{"compound": "Pb5SnSe5S", "space_group": "Pm", "method": "GGA-PBEsol", "Pb5SnS6–Pb5SnSe6 mixing energy (P2/m endmembers as reference) [meV/atom]": 3.915}